Calculated properties

Q: What does PBE give for Cs2NaSb [Cmcm]?
A: The volume is 50 Å³/atom.

Q: What does HSE06 give for Bi2CuO2I3 [P4/nmm]?
A: The calculated least direct gap is 1.00 eV.

Task: estimate the r²SCAN result for YPt2In [P63/mmc].
Answer: density 12.21 g/cm³, energy above competing phases -26 meV/atom, cohesive energy 5.54 eV/atom and states at Fermi level 0.56 per eV per atom

Q: What does r2SCAN+rVV10 give for CaC3 [R-3m]?
A: The volume is 15 Å³/atom.